Computed values

At the DFT-PBEsol level, the band of the umbrella of CH3 bonded to C (one mode per cell) at the reacting site after the step O-H* + O-Si(nPr)Cl2* → (O)2Si(nPr)Cl* + HCl (earlier: Si(nPr)Cl3 binds at O-H and loses Cl as HCl) on amorphous SiO2 with 4.1 OH per nm² (1.5 nm² cell) (remark: not checked against measurements; one small patch, and a learned potential made the glass; the product may have lower forms; rough, from few k-points) shows an IR intensity per cell summed over both in-plane directions of 0.1 km/mol.
According to DFT-PBEsol, the band of the O-H stretch of weakly hydrogen-bonded OH bonded to Ga and In (one mode per cell) at the reacting site after the step O-H* + Si2Cl6 → O-Si(SiCl3)Cl2* + HCl (SiCl3 = trichlorosilyl) on amorphous InGaZnO4 with 6.9 OH per nm² (1.2 nm² cell) (remark: not checked against measurements; one small patch, and a learned potential made the glass; the product may have lower forms) has an IR intensity per cell with the field normal to the surface of 42 km/mol.
According to DFT-PBEsol, the band of the antisymmetric deformation of SiH3 bonded to Si (2 modes per cell) at the reacting site after the step Si2H6(g) → Si2H5* + H* (at two bonded surface atoms (bare Si and bare Ge)) on H/Si(110) (H-capped everywhere but the reacting site) (1.3 nm² per periodic cell) (remark: not checked against measurements; the product may have lower forms; rough, from few k-points) has an IR intensity per cell summed over both in-plane directions of 66 km/mol.
At the rev-vdW-DF2 level, the band of the Al-O stretch of O bonded to two Al and Ru (mixed with the bend of CH bonded to two C and Ru; one mode per cell) at the reacting site after the step O-H* + Ru(EtCp)2 → O-Ru(EtCp)* + EtCpH on hydroxylated α-Al2O3(0001) surface with 15.3 bridging OH groups per nm² (1.4 nm² per periodic cell) (remark: not checked against measurements; the product may have lower forms) shows an IR intensity per cell with the field normal to the surface of 40 km/mol.
At the r2SCAN+rVV10 level, the band of the bend of CH bonded to two C and Co (the 5th highest in wavenumber of 6 such; 2 modes per cell) at the reacting site after the step CoCp(CO)2 → Co(C5H5)(CO)* + CO* on bare Ru(0001) (1.0 nm² cell) (remark: not checked against measurements; the product may have lower forms) shows an IR intensity per cell with the field normal to the surface of 0.4 km/mol.
At the r2SCAN+rVV10 level, the band of the symmetric N-H stretch of weakly hydrogen-bonded NH2 bonded to Si (one mode per cell) at the reacting site after the step N-H* + SiMe3(NMe2) → N-SiMe3* + HNMe2 on amorphous Si3N4 with 4.3 NH2/nm² and 4.3 NH/nm² (1.2 nm² per periodic cell) (remark: not checked against measurements; one small patch, and a learned potential made the glass; the product may have lower forms) shows an IR intensity per cell with the field normal to the surface of 3.2 km/mol.
According to rev-vdW-DF2, the band of the bend of OH bonded to two Hf (the higher in wavenumber of 2 such; 3 modes per cell) at the reacting site before the step O-H* + TaCl5 → O-TaCl4* + HCl on hydroxylated m-HfO2(-111) (2.3 terminal OH and 2.3 μ-OH per nm²) (1.3 nm² per periodic cell) (remark: not checked against measurements) has an IR intensity per cell with the field normal to the surface of 2.8 km/mol.